Calculated properties

Compound & Space group & System & Method & Resistivity from phonons at 300 K (in the basal plane) [μΩ cm] & Resistivity from phonons at 300 K (along c) [μΩ cm] & Electron-phonon coupling constant λ & Electrons' mean free path at 300 K [nm] \\
\hline
Ta2Ti2GeSi & P4mm & on the lattice of Ta2V2GeSi & r²SCAN & 13.66 & 37.73 & 0.282 & 7.731 \\